Computed values

## ordered Hf<sub>0.5</sub>Ti<sub>0.5</sub>Si<sub>2</sub> [F222], Ta<sub>Hf</sub> center, 1 in 6
PBE results
density of states within about 0.4 eV of the Fermi level: 0.310 states/eV per atom

## ordered W<sub>0.5</sub>Mo<sub>0.5</sub>N [P3m1], S<sub>N</sub> center (site 3 of 4), under -1.6% of biaxial strain in the (0001) plane, 6.25% S
PBE results
density of states within about 0.4 eV of the Fermi level: 0.415 states/eV per atom

## ordered Ta<sub>0.75</sub>Nb<sub>0.25</sub>C [Pm-3m]
PBEsol results
remark: doubtful
density of states within about 0.4 eV of the Fermi level: 0.322 states/eV per atom

## SnGe2 [P3m1]
LDA results
remark: doubtful
density of states within about 0.4 eV of the Fermi level: 0.066 states/eV per atom

## Hf<sub>2</sub>Zr<sub>2</sub>Ni<sub>7</sub>Ge<sub>6</sub> [Fmmm]
r2SCAN results
density of states within about 0.4 eV of the Fermi level: 0.726 states/eV per atom

## NbReS3Te [P3m1], Bi substituting for Te, 1 in 4
rev-vdW-DF2 results
remark: doubtful: the average over energy may be far from the value at the Fermi level itself, and can even change the other way
density of states within about 0.4 eV of the Fermi level: 0.555 states/eV per atom

## Zr2AlN [P63/mmc], O substituting for N, 25% O
LDA results
density of states within about 0.4 eV of the Fermi level: 0.428 states/eV per atom

## Nb<sub>3</sub>AlC<sub>2</sub> [P6<sub>3</sub>/mmc]
r2SCAN results
density of states within about 0.4 eV of the Fermi level: 0.264 states/eV per atom